amorphous In-Ga-Zn-O (In:Ga:Zn = 2:3:1), In atom (neighbours O at 2.11, 2.12, 2.12, 2.14, 2.25 and 2.29 Å; nearest metal Zn at 2.79 Å), defect-free, quenched sample 3
functional: LAK ΔSCF on r2SCAN geometries
remark: not checked against measurements; a learned potential made the glass
In 3d core-level shift (CLS) from the mean In binding energy in the pristine film: -0.16 eV

amorphous InGaZnO4 of low density (5.53 g/cm³), metal with a share of the trapped electrons at an O vacancy (charge 0)
functional: r2SCAN ΔSCF
remark: not checked against measurements; a learned potential made the glass; some sites may ionize in a larger cell; some sites include a lasting rearrangement of the glass
In 3d BE shift vs. the defect-free film's In mean (highest of 26 sites occupied by In): 0.56 eV
1σ of the In 3d CLS (N = 26 sites with In as that atom): 0.33 eV
avg. ΔBE(In 3d) (3 sites bonded to 5 O, vs. mean In BE of the defect-free film): -0.29 eV

amorphous InGaO_x (In/Ga = 1/1), In atom (with a share of the trapped electrons; neighbours O at 2.11, 2.19 and 2.24 Å; nearest metal Ga at 2.62 Å; 1.77 Å from the defect) at an O vacancy holding one H (charge -1; as H on metal; the missing O was bonded to 2 In and 1 Ga; nearest metals Ga at 1.5 Å, In at 1.8 Å, In at 2.3 Å, Ga at 3.0 Å and Ga at 3.3 Å)
functional: LAK ΔSCF on r2SCAN geometries
remark: not checked against measurements; a learned potential made the glass; it may ionize in a larger cell; metals trap two of the electrons, and in HSE06 such forms are almost never as stable as charge +1; without the cell's charged background, about 0.2 eV higher per unit of positive charge
In 3d core-level shift (CLS) from the mean In binding energy in the pristine film: -0.33 eV

amorphous In-Ga oxide (In:Ga = 3:1), In atom (with a share of the trapped electrons; neighbours O at 2.13, 2.18, 2.21 and 2.23 Å; nearest metal In at 2.81 Å; 3.61 Å from the defect) at an O vacancy holding one H (charge -1; as H on metal; the missing O was bonded to 4 In; nearest metals In at 2.0 Å, In at 2.3 Å, In at 2.3 Å, In at 2.3 Å and In at 3.6 Å)
functional: LAK ΔSCF on r2SCAN geometries
remark: not checked against measurements; a learned potential made the glass; it may ionize in a larger cell; metals trap two of the electrons, and in HSE06 such forms are almost never as stable as charge +1; without the cell's charged background, about 0.2 eV higher per unit of positive charge
In 3d core-level shift (CLS) from the mean In binding energy in the pristine film: -0.66 eV

amorphous In-Ga-Zn-O (In:Ga:Zn = 3:2:1), In atom (with a share of the trapped electrons; neighbours O at 2.10, 2.28 and 2.33 Å; H at 1.86 Å; nearest metal Ga at 2.60 Å; 1.84 Å from the defect) at an O vacancy with one H 2.3 Å away (charge -1; as H on metal; the missing O was bonded to 2 In and 2 Ga; the metals nearest to the vacant site are In at 1.8 Å, Ga at 2.2 Å, In at 2.4 Å, Ga at 2.4 Å and In at 2.8 Å)
functional: r2SCAN ΔSCF
remark: not checked against measurements; a learned potential made the glass; metals trap two of the electrons, and in HSE06 such forms are almost never as stable as charge +1; without the cell's charged background, about 0.2 eV higher per unit of positive charge
In 3d core-level shift (CLS) from the mean In binding energy in the pristine film: -0.33 eV

amorphous In-Ga-Zn oxide (In:Ga:Zn = 10:1:1), In atom (with a share of the trapped electrons; neighbours O at 2.14, 2.15, 2.17 and 2.30 Å; nearest metal In at 3.00 Å; 1.72 Å from the defect) at an O vacancy (charge 0; the missing O was bonded to 4 In; nearest metals In at 1.7 Å, In at 2.0 Å, In at 2.5 Å, In at 2.9 Å and Zn at 3.7 Å)
functional: HSE06 ΔSCF on r2SCAN geometries
remark: not checked against measurements; a learned potential made the glass
In 3d core-level shift (CLS) from the mean In binding energy in the pristine film: -0.15 eV

bilayer of a-SiO2 on top of a-InGaZnO4, In atom (bonded to 5 O at 2.02 to 2.15 Å; 4.2 Å from the defect's centre; 4.7 Å into the amorphous InGaZnO4 from the interface) at interstitial O (charge +1; spin moment 1 μB; 2.7 Å into the amorphous InGaZnO4 from the interface) in a stack
functional: r2SCAN ΔSCF on HSE06 geometries
remark: atoms' shifts narrowly missed their lab check; one small model of the interface; the mean of any spin-split line; includes a wider rearrangement of the stack
In 3d binding energy shift relative to the average inside the defect-free amorphous InGaZnO4: 0.02 eV

a-In2O3, In atom (with a share of the trapped electrons; neighbours O at 2.15, 2.24, 2.24 and 2.34 Å; nearest metal In at 3.10 Å; 3.28 Å from the defect) at interstitial H (charge -1; as a hydroxyl; nearest metals In at 2.5 Å, In at 2.6 Å, In at 2.6 Å, In at 2.7 Å and In at 3.0 Å)
functional: HSE06 ΔSCF on r2SCAN geometries
remark: not checked against measurements; a learned potential made the glass; it may ionize in a larger cell; metals trap two of the electrons, and in HSE06 such forms are almost never as stable as charge +1; includes a lasting rearrangement of the glass; without the cell's charged background, about 0.2 eV higher per unit of positive charge
In 3d core-level shift (CLS) from the mean In binding energy in the pristine film: -0.71 eV

amorphous InZnO_x (In/Zn = 2/1), metal atom (of those within 4 Å) whose 1s level changes most at an O vacancy (charge +2)
functional: HSE06 ΔSCF on r2SCAN geometries
remark: not checked against measurements; a learned potential made the glass; without the cell's charged background, about 0.2 eV higher per unit of positive charge; some sites aren't minima in HSE06; some sites include a lasting rearrangement of the glass
In 3d BE shift vs. the defect-free film's In mean (average of 24 In sites): 0.28 eV
In 3d BE shift vs. the defect-free film's In mean (lowest of 24 In sites): -0.11 eV
In 3d BE shift vs. the defect-free film's In mean (highest of 24 sites occupied by In): 0.75 eV
avg. ΔBE(In 3d) (5 sites bonded to 4 O, vs. mean In BE of the defect-free film): 0.46 eV
avg. ΔBE(In 3d) (16 sites bonded to 5 O, vs. mean In BE of the defect-free film): 0.24 eV
avg. ΔBE(In 3d) (3 sites bonded to 6 O, vs. mean In BE of the defect-free film): 0.18 eV

amorphous InGaO_x (In/Ga = 2/1), In atom (with a share of the trapped electrons; neighbours O at 2.05, 2.20, 2.28 and 2.52 Å; nearest metal In at 2.97 Å; 1.61 Å from the defect) at an O vacancy with one H 4.1 Å away (charge -1; as H on metal; the missing O was bonded to 1 In and 2 Ga; the metals nearest to the vacant site are In at 1.6 Å, In at 1.6 Å, In at 2.9 Å, In at 3.2 Å and Ga at 3.5 Å)
functional: r2SCAN ΔSCF
remark: not checked against measurements; a learned potential made the glass; metals trap two of the electrons, and in HSE06 such forms are almost never as stable as charge +1; without the cell's charged background, about 0.2 eV higher per unit of positive charge
In 3d core-level shift (CLS) from the mean In binding energy in the pristine film: -0.24 eV

amorphous In-Ga-Zn-O (In:Ga:Zn = 1:3:2), In atom (neighbours O at 2.03, 2.15, 2.24, 2.35 and 2.53 Å; H at 1.88 Å; nearest metal Zn at 3.10 Å; 1.86 Å from the defect) at an O vacancy holding one H (charge +1; as H on metal; the missing O was bonded to 2 In and 1 Ga; nearest metals In at 1.9 Å, In at 2.1 Å, Ga at 2.8 Å, Zn at 3.3 Å and Ga at 3.4 Å)
functional: HSE06 ΔSCF on r2SCAN geometries
remark: not checked against measurements; a learned potential made the glass; without the cell's charged background, about 0.2 eV higher per unit of positive charge
In 3d core-level shift (CLS) from the mean In binding energy in the pristine film: 0.30 eV

amorphous InZnO_x (In/Zn = 1/2), In atom (with a share of the trapped electrons; neighbours O at 2.11, 2.25 and 2.30 Å; nearest metal Zn at 2.88 Å; 2.44 Å from the defect) at interstitial H (charge -1; as a hydroxyl; nearest metals Zn at 2.3 Å, In at 2.4 Å, Zn at 2.5 Å, Zn at 2.6 Å and In at 3.1 Å)
functional: HSE06 ΔSCF on r2SCAN geometries
remark: not checked against measurements; a learned potential made the glass; it may ionize in a larger cell; metals trap two of the electrons, and in HSE06 such forms are almost never as stable as charge +1; includes a lasting rearrangement of the glass; without the cell's charged background, about 0.2 eV higher per unit of positive charge
In 3d core-level shift (CLS) from the mean In binding energy in the pristine film: -0.59 eV

amorphous InZnO_x (In/Zn = 1/1), In atom (with a share of the trapped electrons; neighbours O at 2.13, 2.17, 2.19 and 2.45 Å; nearest metal Zn at 2.73 Å; 1.84 Å from the defect) at an O vacancy (charge 0; the missing O was bonded to 2 In and 2 Zn; nearest metals Zn at 1.7 Å, In at 1.8 Å, In at 2.1 Å, Zn at 2.3 Å and Zn at 3.0 Å)
functional: LAK ΔSCF on r2SCAN geometries
remark: not checked against measurements; a learned potential made the glass
In 3d core-level shift (CLS) from the mean In binding energy in the pristine film: -0.45 eV

amorphous InZnO_x (In/Zn = 5/1), In atom (neighbours O at 2.04, 2.10, 2.12, 2.13 and 2.15 Å; nearest metal In at 3.19 Å; 2.6 Å from the defect) at interstitial H (charge +1; as a hydroxyl; nearest metals In at 2.6 Å, In at 2.8 Å, In at 2.9 Å, In at 2.9 Å and In at 3.1 Å)
functional: HSE06 ΔSCF on r2SCAN geometries
remark: not checked against measurements; a learned potential made the glass; without the cell's charged background, about 0.2 eV higher per unit of positive charge
In 3d core-level shift (CLS) from the mean In binding energy in the pristine film: 0.03 eV

amorphous In-Ga-Zn-O (In:Ga:Zn = 1:1:4), In atom (neighbours O at 2.15, 2.19, 2.19, 2.24 and 2.38 Å; H at 1.85 Å; nearest metal Ga at 3.10 Å; 1.85 Å from the defect) at an O vacancy holding one H (charge -1; as H on metal; the missing O was bonded to 1 In and 2 Zn; nearest metals Zn at 1.6 Å, Zn at 1.8 Å, In at 1.8 Å, Zn at 2.8 Å and In at 2.9 Å)
functional: r2SCAN ΔSCF
remark: not checked against measurements; a learned potential made the glass; metals trap two of the electrons, and in HSE06 such forms are almost never as stable as charge +1; without the cell's charged background, about 0.2 eV higher per unit of positive charge
In 3d core-level shift (CLS) from the mean In binding energy in the pristine film: -0.13 eV